Calculated properties

TM predicts that ScAgTiSeS3 (C2/m, no. 12) (remark: doubtful: it includes the strain energy of another functional's geometry) has an energy relative to the composition-weighted average of ScAgTiS4 and ScAgTiSe4 in their Imma forms of 5.259 meV atom⁻¹.

optB88-vdW predicts that Sc2Ag2Ti2Se7S (Cm, no. 8) (remark: doubtful: it includes the strain energy of another functional's geometry) has an energy relative to the composition-weighted average of ScAgTiS4 and ScAgTiSe4 in their Imma forms of 2.398 meV atom⁻¹.

r2SCAN predicts that Sc2Ag2Ti2Se5S3 (Cm) has an energy relative to the composition-weighted average of ScAgTiS4 and ScAgTiSe4 in their Imma forms of 10.82 meV atom⁻¹.